DFT results

| formula | space group | system | functional | substitution energy E_sub [eV] |
|---|---|---|---|---|
| Mo3Al8 | C2/m | In substituting for Al (site 1 of 4), 1 in 24 | PET-MAD-S 1.6 (machine-learned potential) | 1.2 |
| GeSi₅C₅Sn | P3m1 | In_Si center (site 1 of 5), substitution level 1/15 | PBEsol | 1.3 |
| Sc₃AlN₄ | Pmmm | O_N center (site 2 of 3), +0.75% equibiaxial strain in (100) ∥ cubic {110}, replacing 1 in every 16 | SevenNet-0 (machine-learned potential) | -3.3 |
| SiPBr | Ima2 | S substituting for Br, 1 in 10 | PET-OMat-S+D3(BJ) (machine-learned potential) | 0.0 |